Computed values

vanadium(IV) oxide(R), (100) surface plane, 11.4 Å film / LDA (remark: doubtful: it includes the strain energy of another functional's geometry) / surface energy: 0.97 J/m²
ZnGeN2 (zinc germanium dinitride) (R3m), (11-20) surface plane, 6.4 Å film / MACE-MPA-0+D3(BJ) (machine-learned potential) / surface energy: 1.44 J/m²
Nb (columbium), (111) surface plane, 8.5 Å film / r²SCAN (remark: doubtful: it includes the strain energy of another functional's geometry) / surface energy: 2.54 J/m² [experiment: Nb (Im-3m): mean surface energy = 2.1 J/m² (high temperature, near melting point)]
Co3Si (P63/mmc), (0001) surface plane, 5.9 Å film / GGA-PBEsol / surface energy: 2.54 J/m²
Na3AsS4 (P-421c), (001) surface, 7.2 Å film / GGA-PBEsol (remark: doubtful: it includes the strain energy of another functional's geometry) / surface energy: 0.30 J/m²
Sc2GaN3 (P-3m1), (10-10) surface plane, 8.1 Å film / GGA-PBE (remark: doubtful: it includes the strain energy of another functional's geometry) / surface energy: 2.67 J/m²
ordered Ta0.5Nb0.5C (P4/mmm), (110) surface plane, 8.9 Å film / LDA (remark: doubtful: it includes the strain energy of another functional's geometry) / surface energy: 1.93 J/m²
α-zirconium, (0001) surface plane, 15.5 Å film / revPBE / surface energy: 1.51 J/m² [experiment: Zr (α (hcp), P63/mmc): mean surface energy = 1.9 J/m²]
Ti3Cu2Al (Pmmn), (010) surface plane, 4.2 Å film / EAM (force field) / surface energy: 1.69 J/m²
fluorite-type cobalt disilicide (Fm-3m), (111) surface plane, 15.5 Å film / r²SCAN / surface energy: 1.69 J/m²
ordered CoGe0.5Si0.5 (P21), (100) surface plane, 13.6 Å film / PET-MAD-S 1.6 (machine-learned potential) / surface energy: 1.52 J/m²
TaNb3N4 (Imm2), (100) surface, 4.4 Å film / GGA-PBE (remark: doubtful: it includes the strain energy of another functional's geometry) / surface energy: 2.54 J/m²